First-principles data

non-crystalline HfO2 confined between the (001) faces of two TiN electrodes, mean line of the regular Ti atoms inside the electrode in a stack; PBEsol on r²SCAN geometries (remark: one small model of the interface; the stack has a lower, rebuilt form); site-to-site standard deviation of the initial-state Ti 2p binding energy shift: 0.03 eV
Hf0.5Zr0.5O2 (orthorhombic) between TiN(111) contacts, mean line of the regular Ti atoms inside the electrode in a stack; PBEsol on r²SCAN geometries (remark: one small model of the interface); site-to-site standard deviation of the initial-state Ti 2p binding energy shift: 0.06 eV
amorphous HfO2/amorphous SiO2 stack sandwiched between TiN(001) electrodes with 1.7 additional oxygen atoms/nm², mean line of the regular Ti atoms inside the electrode in a stack; PBEsol on r²SCAN geometries (remark: one small model of the interface); site-to-site standard deviation of the initial-state Ti 2p binding energy shift: 0.04 eV